Within r2SCAN+rVV10, a PbBi2S4(100)/hexagonal CdS(0001)A junction is found to have a work of separation of 0.593 J/m², a shortest film–substrate distance of 2.70 Å and an interface dipole Δ of -0.288 eV.